DFT results

Within HSE06 ΔSCF on r²SCAN+rVV10 geometries, a surface N atom (bonded to H and Si, and to Si of the adsorbate; 0.1 Å below the adsorbate-free surface's top heavy atom) beside the adsorbed product of the step N-H* + N-SiHCl2* → (N)2SiHCl* + HCl (earlier: SiHCl3 binds at N-H and loses Cl as HCl) on β-Si3N4(0001) surface with 6.0 NH2 and 6.0 NH groups per nm² (areal coverage of 0.67 per square nanometer) (remark: its lab check passed, but had no case like this; the product may have lower forms) is found to have a N 1s core ionization energy (relative to the vacuum level of the surface with no adsorbate, calibrated using one experimental peak) of 401.30 eV and a nitrogen 1s core-electron binding energy shift (ΔCEBE) from the same level in the substrate of 0.86 eV. Within r²SCAN ΔSCF on r²SCAN+rVV10 geometries, an N atom (bonded to 3 C; one of 2 alike) of intact adsorbed 1,3-dimethylimidazol-2-ylidene on am-SiO2 with a surface concentration of 4.1 Si-CH3 moieties per nm² (areal coverage of 0.69 per square nanometer) (remark: its lab check passed, but had no case like this; one small patch, and a learned potential made the glass) is found to have a N 1s core ionization energy (relative to the vacuum level of the surface with no adsorbate, calibrated using one experimental peak) of 406.55 eV. A surface N atom (bonded to 2 H and 2 Hf; level with the surface's top heavy atom; one of 4 alike) of monoclinic HfO2(001) after amination, with bridge-bonded NH2 at 3.8 nm⁻² and bridge-bonded OH at 3.8 nm⁻² was studied in r²SCAN ΔSCF on r²SCAN+rVV10 geometries (remark: its lab check passed, but had no case like this; the surface is metastable, as it has a lower form), where its N 1s core-electron binding energy (CEBE) relative to vacuum after calibration to a single measured line equals 402.16 eV.